Calculated properties

* Pd<sub>5</sub>AuIn<sub>4</sub> intermetallic [P4/mmm], +3% biaxial strain in the (100) plane: PBEsol+DMFT largest long-lived d-shell local moment in the paramagnetic state 0.012 μB, largest instantaneous d-electron local moment 0.635 μB, quasiparticle mass renormalization 1.006
* MoIr<sub>2</sub>Co intermetallic [Ama2], +2% uniaxial strain along [100]: PBEsol+DMFT largest long-lived d-shell local moment in the paramagnetic state 0.401 μB, largest instantaneous d-electron local moment 1.769 μB, quasiparticle mass renormalization 1.398
* RhNi4 [I4/mmm], +2% biaxial strain in the (001) plane, other dimensions held: PBEsol+DMFT largest long-lived d-shell local moment in the paramagnetic state 0.369 μB, largest instantaneous d-electron local moment 1.270 μB, quasiparticle mass renormalization 2.166
* BaMn4InO7 [F-43m]: PBEsol+DMFT largest long-lived d-shell local moment in the paramagnetic state 4.528 μB, largest instantaneous d-electron local moment 4.586 μB
* FePdPt<sub>2</sub>Ni<sub>4</sub> intermetallic [P-4m2]: PBEsol+DMFT largest long-lived d-shell local moment in the paramagnetic state 2.624 μB, largest instantaneous d-electron local moment 2.837 μB
* Zr2Mo2CN3 [Imm2]: PBEsol+DMFT largest long-lived d-shell local moment in the paramagnetic state 0.216 μB, largest instantaneous d-electron local moment 1.721 μB, quasiparticle mass renormalization 1.185
* magnesium indium manganese sulfide Mg<sub>2</sub>In<sub>3</sub>MnS<sub>8</sub> [R-3m]: PBEsol+DMFT largest long-lived d-shell local moment in the paramagnetic state 3.992 μB, largest instantaneous d-electron local moment 4.114 μB
* SrNiCuZn [R3m]: PBEsol+DMFT largest long-lived d-shell local moment in the paramagnetic state 0.051 μB, largest instantaneous d-electron local moment 0.877 μB, quasiparticle mass renormalization 1.133
* VMnFeMg intermetallic [P-43m]: PBEsol+DMFT largest long-lived d-shell local moment in the paramagnetic state 2.771 μB, largest instantaneous d-electron local moment 3.134 μB
* barium silver manganese sulfide BaAg<sub>2</sub>MnS<sub>4</sub> [I222], +1.5% shear strain between [001] and [100]: PBEsol+DMFT largest long-lived d-shell local moment in the paramagnetic state 3.307 μB, largest instantaneous d-electron local moment 3.533 μB
* MnFe<sub>3</sub>PdPt<sub>5</sub> intermetallic [Pmm2]: PBEsol+DMFT (remark: not the ground state) largest long-lived d-shell local moment in the paramagnetic state 3.788 μB, largest instantaneous d-electron local moment 3.918 μB
* CoFe<sub>3</sub>Ni<sub>4</sub> intermetallic [P4/mmm]: PBEsol+DMFT largest long-lived d-shell local moment in the paramagnetic state 2.110 μB, largest instantaneous d-electron local moment 2.530 μB
* Fe<sub>2</sub>Pt<sub>2</sub>PdNi<sub>2</sub> intermetallic [C2/m], +1% uniaxial strain along [001]: PBEsol+DMFT largest long-lived d-shell local moment in the paramagnetic state 2.572 μB, largest instantaneous d-electron local moment 2.805 μB
* Mo<sub>2</sub>Cr<sub>3</sub>Fe intermetallic [R-3m], on the lattice of Nb2Cr3Fe: PBEsol+DMFT largest long-lived d-shell local moment in the paramagnetic state 0.716 μB, largest instantaneous d-electron local moment 1.998 μB, quasiparticle mass renormalization 1.414
* Ta<sub>2</sub>Co<sub>2</sub>Al intermetallic [P4/mbm], -1.5% biaxial strain in the (001) plane: PBEsol+DMFT largest long-lived d-shell local moment in the paramagnetic state 0.117 μB, largest instantaneous d-electron local moment 1.419 μB, quasiparticle mass renormalization 1.194
* ordered TiW<sub>0.5</sub>Mo<sub>0.5</sub>Se<sub>4</sub> [Cm]: PBEsol+DMFT largest long-lived d-shell local moment in the paramagnetic state 0.301 μB, largest instantaneous d-electron local moment 1.792 μB, quasiparticle mass renormalization 1.119
* scandium titanium nitride Sc<sub>2</sub>Ti<sub>6</sub>N [Fm-3m], -3% uniaxial strain along [001]: PBEsol+DMFT largest long-lived d-shell local moment in the paramagnetic state 0.236 μB, largest instantaneous d-electron local moment 1.677 μB, quasiparticle mass renormalization 1.243
* scandium titanium nitride Sc<sub>2</sub>TiN<sub>3</sub> [P-3m1]: PBEsol+DMFT largest long-lived d-shell local moment in the paramagnetic state 0.069 μB, largest instantaneous d-electron local moment 1.371 μB, quasiparticle mass renormalization 1.122
* iron gallium germanide Fe<sub>5</sub>Ga<sub>2</sub>Ge [I4/mmm], on the lattice of Fe5Si2Ge: PBEsol+DMFT largest long-lived d-shell local moment in the paramagnetic state 2.194 μB, largest instantaneous d-electron local moment 2.507 μB
* ScRhSnAl<sub>4</sub> intermetallic [P4/mmm], -0.5% biaxial strain in the (100) plane: PBEsol+DMFT largest long-lived d-shell local moment in the paramagnetic state 0.038 μB, largest instantaneous d-electron local moment 1.091 μB, quasiparticle mass renormalization 1.009
* hafnium niobium nitride HfNb<sub>2</sub>N [Cmc2<sub>1</sub>]: PBEsol+DMFT largest long-lived d-shell local moment in the paramagnetic state 0.147 μB, largest instantaneous d-electron local moment 1.739 μB, quasiparticle mass renormalization 1.092
* cubic NbBaO<sub>3</sub>, at 3 GPa: PBEsol+DMFT largest long-lived d-shell local moment in the paramagnetic state 0.170 μB, largest instantaneous d-electron local moment 1.486 μB, quasiparticle mass renormalization 1.228
* lead niobium oxide Pb<sub>2</sub>NbO<sub>4</sub> [I4/mmm]: PBEsol+DMFT largest long-lived d-shell local moment in the paramagnetic state 0.157 μB, largest instantaneous d-electron local moment 1.409 μB, quasiparticle mass renormalization 1.079
* Cu<sub>2</sub>TeSe<sub>6</sub> [P-31m], on the lattice of Pd2TeSe6: PBEsol+DMFT largest long-lived d-shell local moment in the paramagnetic state 0.021 μB, largest instantaneous d-electron local moment 0.474 μB, quasiparticle mass renormalization 1.007
* calcium copper oxide Ca<sub>3</sub>Cu<sub>2</sub>O<sub>5</sub> [Immm]: PBEsol+DMFT (remark: doubtful: the run may have ended in a false, metastable or unconverged electronic or spin state) largest long-lived d-shell local moment in the paramagnetic state 0.565 μB, largest instantaneous d-electron local moment 0.868 μB
* Zn<sub>2</sub>Cr<sub>4</sub>CAs [P-3m1]: PBEsol+DMFT largest long-lived d-shell local moment in the paramagnetic state 1.517 μB, largest instantaneous d-electron local moment 2.565 μB, quasiparticle mass renormalization 1.955
* FePt<sub>3</sub>Pd<sub>3</sub> intermetallic [Cm], on the lattice of FeCo3Pd3: PBEsol+DMFT largest long-lived d-shell local moment in the paramagnetic state 2.518 μB, largest instantaneous d-electron local moment 2.768 μB
* Mo3Hg [Pm-3n]: PBEsol+DMFT largest long-lived d-shell local moment in the paramagnetic state 0.030 μB, largest instantaneous d-electron local moment 1.784 μB, quasiparticle mass renormalization 1.123
* iron platinum boride Fe<sub>2</sub>PtB<sub>2</sub> [P4/mbm], on the lattice of Fe2NiB2: PBEsol+DMFT largest long-lived d-shell local moment in the paramagnetic state 0.608 μB, largest instantaneous d-electron local moment 1.804 μB, quasiparticle mass renormalization 1.715
* niobium iron boride NbFe<sub>2</sub>B<sub>4</sub> [Immm]: PBEsol+DMFT largest long-lived d-shell local moment in the paramagnetic state 0.753 μB, largest instantaneous d-electron local moment 1.835 μB, quasiparticle mass renormalization 2.095
* Ni<sub>5</sub>Ag<sub>4</sub> intermetallic [I4/m]: PBEsol+DMFT largest long-lived d-shell local moment in the paramagnetic state 0.463 μB, largest instantaneous d-electron local moment 1.040 μB, quasiparticle mass renormalization 3.036
* manganese iron telluride MnFe<sub>3</sub>Te<sub>4</sub> [P-42m]: PBEsol+DMFT largest long-lived d-shell local moment in the paramagnetic state 3.050 μB, largest instantaneous d-electron local moment 3.351 μB